Simulation summary

Within transition-state theory on RPBE with r²SCAN+rVV10's prefactor, an isolated Mo atom adsorbed at the B-type ledge of Cu(111) (triangular microfacet geometry) (remark: the same calculation in r2SCAN+rVV10 missed its lab check on barriers; the adatom is metastable, as it's lower once it enters or rearranges the surface) is found to have a hopping rate per path along the step edge, at its foot, at 25 °C of 4.8e+08 s⁻¹, a hopping rate per path along the step edge, at its foot, at 100 °C of 2.5e+09 s⁻¹, a hopping rate per path along the step edge, at its foot, at 250 °C of 1.6e+10 s⁻¹ and a hopping rate per path along the step edge, at its foot, at 400 °C of 4.5e+10 s⁻¹.